DFT results

PET-OMat-S (machine-learned potential) gives YFeAl<sub>2</sub> [Cmcm, orthorhombic] a formation energy of -0.36 eV per atom.

DFT-PBEsol predicts that K3La3S3Te2Se [Cm] has a formation energy of -1.73 eV per atom.